Simulation summary

RbIrPoO6 (No. 149), neutral point defect Cu(i), supercell size: 27 atoms, reference: pure elements
functional: HSE06
remark: doubtful: it includes the strain energy of another functional's geometry
ΔE_f: 0.92 eV

(100) Mg2Cd2ZnS5 surface (No. 44), 4.0 Å thick film
functional: HSE06
calculated electronic band gap: 3.59 eV